| Crystal | Space group | Theory | Result | expt. |
|---|---|---|---|---|
| Y3Fe2Ga9 | Immm, no. 71 | DFT (r2SCAN) | volume per atom 18 Å³/atom | - |
| CeAsO4 | P21/c | r2SCAN+U shifted to the HSE06 gap | long-wavelength limit of the optical refractive index n_∞ 1.81; ε_∞ 3.28; index of refraction n for 589 nm light 1.83; zero-frequency electronic birefringence Δn(0) 0.041; Δn(589 nm) 0.041; Abbe number 60 | refractive index = 1.92 (gasparite, monazite type, at 589 nm, greatest principal value, natural mineral) |
| SrNiRhAs2 | I-4m2 | DFT (r2SCAN) | ħω_p (intraband, unscreened) 4.25 eV; minimum Drude plasma frequency over polarization directions 3.07 eV; lowest plasmon energy 15.51 eV; plasmonic figure of merit −ε′/ε″ at 633 nm 0.09; solar-weighted absorptance of an optically thick sample 45 %; visible light transmittance of a 10 nm film 43 % | - |
| LaPdCuAs2 | I-4m2, no. 119 | DFT (r2SCAN) | reflectivity for light of wavelength 450 nm 43 %; reflectivity for light of wavelength 550 nm 50 %; reflectivity for light of wavelength 633 nm 51 %; reflectivity for light of wavelength 650 nm 51 % | - |
| C11H10N2O4 | P-1, no. 2 | r2SCAN+rVV10 | E_form -0.3 eV/atom | - |
| YNiGe | Pnma, no. 62 | DFT (r2SCAN) | number of electrons in occupied 4d states per Y atom 2.2; barycentre of the filled part of the Y 4d band referenced to the Fermi energy -2.56 eV; number of electrons in occupied 3d states per Ni atom 8.9; barycentre of the filled part of the Ni 3d band referenced to the Fermi energy -1.80 eV; number of electrons in occupied 4s states per Ge atom 1.4; barycentre of the filled part of the Ge 4s band referenced to the Fermi energy -8.93 eV | - |
| NaBeTiTe3 | P21/m, no. 11 | r2SCAN+rVV10 | D(E_F) with spin-orbit interaction 0.14 per eV per atom | - |
| CaFeO2Cl | C2/m, no. 12 | r2SCAN+U | pressure coefficient of the band gap dE_g/dP 2.5 meV/GPa; calculated dE_g/d ln V -0.17 eV; calculated volume deformation potential of the minimum direct band gap -0.27 eV; d ln M/d ln V 0.06; bulk modulus under hydrostatic loading 69.5 GPa | - |